reaction AlH3(N(CH3)3)* → AlH2(N(CH3)3)* + H* on Al-terminated Al3Ti(110) precovered with 3.6 N(CH3)2 per nm², 1.4 nm² cell / rev-vdW-DF2 (remark: the layer rearranges into a higher form than its reference, and a lower one may exist) / Al-H bond length in the transition state (breaking bond): 2.20 Å / rigid-slab imaginary frequency at the first-order saddle point, given as a positive number: 489 cm-1 / net charge on the adsorbate at the saddle point (Bader partitioning): -1.17 e / ZPE difference between transition state and initial state: -0.05 eV
AlH₃F* → AlH₂F* + H* on the Al-terminated D0₂₃ ZrAl₃(110) surface / rev-vdW-DF2 (remark: the saddle is mainly another motion than the bond's breaking) / Al-H bond length in the transition state (breaking bond): 1.91 Å / rigid-slab imaginary frequency at the first-order saddle point, given as a positive number: 225 cm-1 / net charge on the adsorbate at the saddle point (Bader partitioning): -1.66 e / ZPE difference between transition state and initial state: -0.04 eV